First-principles data

Sc(Me-amd)3 adsorbed on Al/Sc-terminated Al3Sc(111), Me-amd: N,N'-dimethylacetamidinate | rev-vdW-DF2 | ΔZPE of adsorption 0.09 eV | Bader charge on the adsorbate (net) -0.50 e | adsorption-induced work function shift Δφ for a surface area of 2.03 nm² per adsorbate -1.37 eV | harmonic ν_max of the adsorbate 3082 cm⁻¹
Al at a (10-12)[1-210] STGB in hcp Ru, substitutional at Ru site, 5.84 solute atoms/nm² | r²SCAN + Landauer transport (remark: this method missed its lab check on pure metals' clean boundaries; may not be converged) | excess specific resistance relative to the clean boundary 0.171 fΩ m² | specific resistance 0.715 fΩ m² | mean reflection coefficient for electrons 55.5 % | Landauer conductance per unit cross-sectional area 0.7754 ×10¹⁵ S/m²
the reaction Rh(CH2CHCH2)(CO)2(g) + 17/2 O3(g) → Rh(s) + 5 CO2(g) + 2 H2(g) + 17/2 O2(g) + 1/2 H2O(g) | RPBE//rev-vdW-DF2 (remark: this method missed its lab check, putting depositions too far uphill) | electronic reaction energy ΔEr -30.27 eV | ΔG_rxn (200 °C, each gas at 1 bar) -34.36 eV | ΔG_rxn (300 °C, each gas at 1 bar) -35.18 eV | ΔG_rxn (400 °C, each gas at 1 bar) -35.99 eV
SnO2 (P42/mnm) with H on 3.12% of the O sites (1.7×10²¹ cm⁻³), periodic array of neutral dopants, at the undoped r2SCAN lattice, no spin-orbit coupling | r2SCAN (remark: the same calculation in HSE06 missed its lab check) | increase in the optical gap ΔEg,opt (undoped host, rigid bands, equal electron density) 1.818 eV | optical effective mass for the same electron doping modeled by a rigid Fermi-level shift in the undoped host 0.454 mₑ | rigid-band unscreened plasma energy of the pristine host at equal electron density 2.29 eV
amorphous In-Ga-Zn-O (In:Ga:Zn = 4:2:3), O atom (bonded to 4 In; 3.01 Å from the defect) at interstitial H (charge +1; as a hydroxyl; nearest metals Zn at 2.3 Å, Zn at 2.6 Å, Zn at 2.7 Å, In at 2.8 Å and In at 2.8 Å) | LAK on r²SCAN geometries (remark: such values missed their lab check; a learned potential made the glass) | ¹⁷O QCC (C_Q) 1.75 MHz
amorphous In-Ga-O with In:Ga = 3:1, In atom (bonded to 4 O; 3.94 Å from the defect) at interstitial H (charge +1; as a hydroxyl; nearest metals In at 2.5 Å, In at 2.7 Å, In at 2.7 Å, In at 2.9 Å and In at 3.2 Å) | r2SCAN (remark: such values missed their lab check, which had only other elements; a learned potential made the glass) | C_Q(¹¹⁵In) -325 MHz | quadrupolar asymmetry 0.35
one Hf atom on free-standing graphene with a divacancy whose 4 rim atoms are each terminated by one H | HSE06+rVV10 on r²SCAN+rVV10 geometries (remark: not checked against measurements; leaving the opening costs more; a lower state that displaces an atom of the sheet isn't counted) | Eb for penetration through the sheet, from the most stable site 1.63 eV
gas-phase reaction CoCp(cod) + NH3 → Co(NH2)(cod) + CpH, cod: 1,5-cyclooctadiene | ωB97M(2)//PBE0-D3(BJ) (remark: not checked against measurements; the saddle lies below the separated products; far from the other functionals; the products need a change of spin; the barrier from the reactants' complex may be much higher) | single-step enthalpy of the transition state relative to separated reactants at 298 K 267.2 kJ/mol
amorphous In-Ga-Zn-O (In:Ga:Zn = 5:1:6), O atom (bonded to 3 In and 1 Zn; 2.53 Å from the defect) at an O vacancy (charge 0; the missing O was bonded to 1 In, 1 Ga and 1 Zn; nearest metals Zn at 1.5 Å, Ga at 1.7 Å, In at 2.7 Å, Zn at 3.2 Å and Zn at 3.4 Å) | r2SCAN (remark: such values missed their lab check; a learned potential made the glass; it may ionize in a larger cell) | ¹⁷O QCC (C_Q) 1.58 MHz | quadrupolar asymmetry 0.89
polar orthorhombic (Pca21) Hf0.5Zr0.5O2 with Ti on 6.25% of the cation sites, (001) film at -2% biaxial strain, one quasi-random Hf15Zr15Ti2O64 cell, lowest unconstrained path found for polarization reversal in 32 formula units | r²SCAN+rVV10 (remark: not checked against measurements; the path passes a structure below both polar states) | ferroelectric switching barrier 30.1 meV per formula unit
amorphous InGaZnO4, O atom (bonded to 2 In, 1 Ga and 1 Zn at 1.96 to 2.20 Å), defect-free quenched configuration #7 | LAK on r²SCAN geometries (remark: such values missed their lab check; a learned potential made the glass) | ¹⁷O QCC (C_Q) -3.04 MHz
MgRuSn4 (I4/mcm), r2SCAN structure | LAK | average Fermi velocity 6.12 ×10⁵ m/s
the reaction Ta(NH)F* + H* → Ta(NH)* + HF* on N-terminated ε-TaN(10-11) | RPBE//rev-vdW-DF2 (remark: a reactant or product has no intact minimum) | ΔE‡ from the separately adsorbed reactants 3.67 eV
gaseous AsO2F⁺, doublet, cation of: fluorodioxoarsenic | ωB97X-D3(BJ) | harmonic normal-mode frequency no. 1 of 6 counted from the lowest 219 cm⁻¹ | harmonic normal-mode frequency no. 2 of 6 counted from the lowest 222 cm⁻¹ | harmonic normal-mode frequency no. 3 of 6 counted from the lowest 260 cm⁻¹ | harmonic normal-mode frequency no. 4 of 6 counted from the lowest 779 cm⁻¹ | harmonic normal-mode frequency no. 5 of 6 counted from the lowest 847 cm⁻¹ | harmonic normal-mode frequency no. 6 of 6 counted from the lowest 1123 cm⁻¹
a-SiO2 with a surface OH coverage of 4.1 per nm², reaction O-H* + Hf(MeCp)2Me(OMe) → O-Hf(MeCp)2(OMe)* + CH4 (Hf(MeCp)2Me(OMe) = methoxo(methyl)bis(methylcyclopentadienyl)hafnium), in-plane cell area 1.45 nm² | r²SCAN+rVV10 (remark: one patch of a glass that a learned potential made; the reference surface relaxed to a lower form; the slab has a lower form) | Hf–O bond length of the newly formed bond in the product 2.08 Å
O⁻ formation from gas-phase HfOF2⁻ by neutral loss of HfF2 | ωB97M-V//ωB97X-D3(BJ) (remark: not checked against measurements; the spin-orbit correction may lower a closed shell slightly too much) | dissociation energy D_0 7.12 eV